Calculated properties

Task: estimate the r2SCAN meta-GGA result for Ag6ZnAl5 (C2/m).
Answer: reflectance (450 nm) 71 %, reflectance (550 nm) 75 %, reflectance (633 nm) 75 % and reflectance (650 nm) 75 %

Task: estimate the r²SCAN+rVV10 result for SrAuScTe3 (Pnma).
Answer: field gradient Vzz (Sr) 0.73 ×10²¹ V/m², field gradient's asymmetry (Sr) 0.38, quadrupole coupling size (Sr) 5.41 MHz, highest NQR line (Sr) 0.892 MHz, field gradient Vzz (Sc) 1.56 ×10²¹ V/m² and field gradient's asymmetry (Sc) 0.19

Task: estimate the r²SCAN+U+rVV10 shifted to the HSE06 gap result for NaMn5Cl12 (C2/m).
Answer: refractive index at long wavelengths 2.40, electronic permittivity 5.75, refractive index at 589 nm 1.79, birefringence at long wavelengths 1.112, birefringence at 589 nm 0.396 and onset of direct absorption at 1 per μm 0.59 eV

Q: What does r²SCAN+rVV10 shifted to the HSE06 gap give for C32H28F6N8O4Zn (P-1)?
A: The refractive index at 589 nm (at 4° from a) is 1.67, the refractive index at 589 nm (at 47° from b) is 1.72 and the refractive index at 589 nm (at 47° from c) is 1.76.